At the RPBE level, N diffusion along the Σ13 (31-40)[0001] symmetric tilt grain boundary in hcp Ru (remark: the same calculation in r2SCAN missed its lab check) shows a diffusion activation energy along [0001], including any defect formation of 0.51 eV, a diffusion activation energy along [57̄20], including any defect formation of 1.57 eV, a minimum activation energy over directions, referenced to bulk diffusion of -0.37 eV and a Q_gb,min − Q_bulk + E_seg of -1.75 eV.
According to PBEsol, boundary diffusion of Si in fcc Cu along the Σ11 (113)[11̄0] symmetric tilt boundary (remark: the same calculation in r2SCAN missed its lab check) has a diffusion activation energy along [11̄0], including any defect formation of 1.40 eV, a diffusion activation energy along [332̄], including any defect formation of 1.79 eV, a minimum activation energy over directions, referenced to bulk diffusion of -0.46 eV and a Q_gb,min − Q_bulk + E_seg of -0.55 eV.